When the reaction SiH2I2* → SiH2I* + I* on Si-terminated tetragonal WSi2(112) precovered with 4.0 N(CH3)2 per nm² (1.24 nm² cell) is calculated with rev-vdW-DF2 (remark: the barrier may be too high, as the path starts above the reactants' lowest state; the saddle has no imaginary mode on a rigid slab; the layer rearranges into a higher form than its reference, and a lower one may exist), the Si-I distance in the transition state (breaking bond) is 2.81 Å, the net Bader charge on the adsorbate in the transition state is -0.43 e and the zero-point correction to the forward barrier is -0.04 eV. When the reaction SiFI2* → SiFI* + I* on Si-terminated Mo5Si3(110) is calculated with rev-vdW-DF2 (remark: further bonds break past the saddle), the Si-I distance in the transition state (breaking bond) is 3.10 Å, the magnitude of the transition state's imaginary frequency (rigid slab) is 57 cm-1, the net Bader charge on the adsorbate in the transition state is -0.50 e and the zero-point correction to the forward barrier is -0.01 eV. When the elementary step SiI2* → SiI* + I* at the Si/Ti-terminated (0001) surface of Ti5Si3 is calculated with rev-vdW-DF2 (remark: the program warned about an electronic state; further bonds break past the saddle), the Si-I distance in the transition state (breaking bond) is 3.34 Å, the magnitude of the transition state's imaginary frequency (rigid slab) is 45 cm-1, the net Bader charge on the adsorbate in the transition state is -0.86 e and the zero-point correction to the forward barrier is -0.01 eV. We ran rev-vdW-DF2 on the reaction SiBr2I* → SiBr2* + I* on Mo/Si-terminated tetragonal MoSi2(110) (remark: further bonds break past the saddle) and found that its Si-I distance in the transition state (breaking bond) is 3.81 Å, its magnitude of the transition state's imaginary frequency (rigid slab) is 21 cm-1, its net Bader charge on the adsorbate in the transition state is -0.63 e and its zero-point correction to the forward barrier is 0.00 eV.